Simulation summary

1. Lu₂ScInN₄ in I4̄m2: DFT (r2SCAN) hole mass (harmonic mean over directions) 0.383 m_e
2. GeC₄Si₃ in P3m1: revPBE hole mass (harmonic mean over directions) 0.614 m_e
3. Zr3TiO6Se2 in Pm, at 3 GPa: SCAN (remark: doubtful) hole mass (harmonic mean over directions) 0.607 m_e
4. WMoSSe₃ in Pmn2₁, -1% biaxial strain in the (010) plane: GFN1-xTB (tight binding) hole mass (harmonic mean over directions) 1.214 m_e